Computed values

V_O defect in amorphous InGaZnO4; DFT-HSE06 (remark: a learned potential made the glass; not checked against measurements); standard deviation over samples of the long-range migration barrier from the deepest site (charge +2) 0.14 eV